We ran HISS on Cu_i near the a-SiO₂/a-InGaZnO₄ interface (0.2 Å into the amorphous InGaZnO4 from interface 2, bonded to 4 O at charge +3, bonded to 2 O at charge +1, Fermi level at the VBM of amorphous InGaZnO4, against fcc Cu) (remark: one site in one model; a hybrid's energy for a metal is a doubtful reference; not checked against measurements) and found that its formation energy (charge +1) is -2.65 eV.